Crystal & Space group & Case & Theory & Remark & Electron affinity [eV] \\
\hline
Sn & P6$_{3}$/mmc & (0001)-oriented surface, 3.8 Å film, hydrogen-capped & r²SCAN & - & 4.14 \\
BiSbS$_{3}$ & R3m & 2D form, 1 layer & r2SCAN+D3(BJ) & doubtful & 5.09 \\